{"compound": "4H-SiC", "system": "C antisite on the Si site adjacent to vanadium replacing Si, 4H polytype, charge +1, on the Si site with 4 C at 1.88 to 1.89 Å and the Si site with 4 C at 1.89 to 1.90 Å, atom: Si with 4 C at 1.87 to 1.92 Å, 3.0 Å from the defect", "method": "r²SCAN", "Bader charge of Si (ground state) [e]": 2.70, "change in the Bader charge of Si (from the perfect crystal) [e]": -0.04}
{"compound": "bare hexagonal La2O3(0001) surface", "system": "Si atom (in SiH3; bonded to 3 H, and to 2 La of the surface) of reacted Si2H6 (split into SiH3 (on O) and SiH3 (on La)), at a coverage of 0.83/nm²", "method": "r2SCAN on r2SCAN+rVV10 geometries", "remark": "other products may be lower; a little less sure, as it converged slowly", "Bader charge of Si (with the core hole, counting its charge) [e]": 0.87, "adsorbate's gain of Bader electrons with the core hole (which overstates the charge transfer)": 0.25}
{"compound": "Si(100)(2×1) with 0.5 ML NH2 and 0.5 ML H paired on each dimer, with NH2 confined to one side of the row", "system": "surface Si atom (bonded to N and 2 Si, and to O of the adsorbate; 1.6 Å below the adsorbate-free surface's top heavy atom) beside reacted N2O (split into N2 (with no bond to the surface) and O (on Si)), at a coverage of 0.85/nm²", "method": "r2SCAN on r2SCAN+rVV10 geometries", "remark": "other products may be lower", "Bader charge of Si (ground state) [e]": 1.68, "Bader charge of Si (with the core hole, counting its charge) [e]": 0.82}